## gaseous RhHCp(SH)
ωB97X-D3(BJ) results
molecular dipole moment: 3.86 D